Simulation summary

formula & case & functional & remark & result \\
\hline
ZnO (P63mc) with Mn on 6.25% of the Zn sites (2.6×10²¹ cm⁻³) & periodic array of neutral dopants, at the undoped r2SCAN lattice, no spin-orbit coupling & LAK on r2SCAN geometries & not checked against measurements; the valence band edge is ill-defined & calculated lowest majority-spin in-gap impurity band centre, E − E$_{VBM}$ 0.13 eV; calculated lower edge of the lowest majority-spin in-gap impurity band relative to the VBM 0.05 eV; calculated upper band edge of the lowest majority-channel dopant band within the bandgap, referenced to the VBM 0.19 eV; filling fraction of the lowest in-gap impurity band in the majority spin channel 100 %; Mn weight of the lowest majority-spin impurity band in the band gap 69 %; projection onto Mn's neighbours of the lowest-lying spin-majority in-gap impurity band 17 % \\
MgZnO2 (Pmc21) with W on 12.5% of the Zn sites (2.6×10²¹ cm⁻³) & ordered alloy, periodic array of neutral dopants, at the undoped r2SCAN lattice, site symmetry m, no spin-orbit coupling & TASK on r2SCAN geometries & not checked against measurements; the host is distorted throughout the cell; another form is close in energy, and other methods may prefer it; the valence band edge is ill-defined & calculated lowest majority-spin in-gap impurity band centre, E − E$_{VBM}$ 1.76 eV; calculated lower edge of the lowest majority-spin in-gap impurity band relative to the VBM 1.33 eV; calculated upper band edge of the lowest majority-channel dopant band within the bandgap, referenced to the VBM 1.93 eV; filling fraction of the lowest in-gap impurity band in the majority spin channel 100 %; W weight of the lowest majority-spin impurity band in the band gap 6 %; projection onto W's neighbours of the lowest-lying spin-majority in-gap impurity band 3 % \\
3C-SiC (F-43m) with O on 6.25% of the Si sites (3.0×10²¹ cm⁻³) & periodic array of neutral dopants, at the undoped r2SCAN lattice, site symmetry mm2, no spin-orbit coupling & TASK on r2SCAN geometries & not checked against measurements & calculated lowest majority-spin in-gap impurity band centre, E − E$_{VBM}$ 0.11 eV; calculated lower edge of the lowest majority-spin in-gap impurity band relative to the VBM -0.14 eV; calculated upper band edge of the lowest majority-channel dopant band within the bandgap, referenced to the VBM 0.32 eV; filling fraction of the lowest in-gap impurity band in the majority spin channel 100 %; O weight of the lowest majority-spin impurity band in the band gap 15 %; projection onto O's neighbours of the lowest-lying spin-majority in-gap impurity band 42 % \\
MgZnO2 (Pmc21) with Nb on 12.5% of the Zn sites (2.6×10²¹ cm⁻³) & ordered alloy, periodic array of neutral dopants, at the undoped r2SCAN lattice, site symmetry m, no spin-orbit coupling & LAK on r2SCAN geometries & not checked against measurements; the host is distorted throughout the cell; another form is close in energy, and other methods may prefer it & calculated lowest majority-spin in-gap impurity band centre, E − E$_{VBM}$ 2.78 eV; calculated lower edge of the lowest majority-spin in-gap impurity band relative to the VBM 2.21 eV; calculated upper band edge of the lowest majority-channel dopant band within the bandgap, referenced to the VBM 2.98 eV; filling fraction of the lowest in-gap impurity band in the majority spin channel 100 %; Nb weight of the lowest majority-spin impurity band in the band gap 5 %; projection onto Nb's neighbours of the lowest-lying spin-majority in-gap impurity band 2 % \\
4H-SiC (P63mc) with V on 6.25% of the Si sites (3.0×10²¹ cm⁻³) & periodic array of neutral dopants, site beside 4 C (quasi-cubic), at the undoped r2SCAN lattice, no spin-orbit coupling & TASK on r2SCAN geometries & not checked against measurements & calculated lowest majority-spin in-gap impurity band centre, E − E$_{VBM}$ 1.56 eV; calculated lower edge of the lowest majority-spin in-gap impurity band relative to the VBM 1.49 eV; calculated upper band edge of the lowest majority-channel dopant band within the bandgap, referenced to the VBM 1.67 eV; filling fraction of the lowest in-gap impurity band in the majority spin channel 90 %; V weight of the lowest majority-spin impurity band in the band gap 85 %; projection onto V's neighbours of the lowest-lying spin-majority in-gap impurity band 3 % \\
4H-SiC:Cd (P63mc, [Cd] = 3.0×10²¹ cm⁻³, 6.25% of Si sites) & periodic neutral impurity centers of 3m symmetry, hexagonal site with a first shell of 4 C, pristine r2SCAN lattice vectors, non-SOC calculation & HSE06 on r2SCAN geometries & not checked against measurements; another form is close in energy, and other methods may prefer it; the valence band edge is ill-defined & calculated lowest majority-spin in-gap impurity band centre, E − E$_{VBM}$ 0.31 eV; calculated lower edge of the lowest majority-spin in-gap impurity band relative to the VBM -0.05 eV; calculated upper band edge of the lowest majority-channel dopant band within the bandgap, referenced to the VBM 1.31 eV; filling fraction of the lowest in-gap impurity band in the majority spin channel 89 %; Cd weight of the lowest majority-spin impurity band in the band gap 20 %; projection onto Cd's neighbours of the lowest-lying spin-majority in-gap impurity band 45 % \\